When S1 Sb2 Se1 Te1 (R3m) is calculated with PET-MAD-S 1.6+D3(BJ) (machine-learned potential), the bulk modulus B is 37 GPa.

We ran PBE on CaCdSn2O6 (R3) and found that its bulk modulus B is 123 GPa.

We ran PBE+D3(BJ) on ordered In0.75Ga0.25Se (Pm) and found that its bulk modulus B is 28 GPa.

We ran PBE on fcc Pt and found that its bulk modulus B is 250 GPa. In experiments on it, the bulk modulus is 278 GPa (compressibility).

When Ge1 Pd6 Si2 (P-6) is calculated with PBEsol, the bulk modulus B is 189 GPa.

We ran PET-OMAD-S (machine-learned potential) on ordered TaAs0.75P0.25 (C2) and found that its bulk modulus B is 186 GPa.

We ran PBEsol on ordered AlP0.2As0.8 (I-4m2) and found that its bulk modulus B is 75 GPa.

When ordered In0.6Ga0.2Al0.2As (R3m) is calculated with MACE-MPA-0 (machine-learned potential), the bulk modulus B is 55 GPa.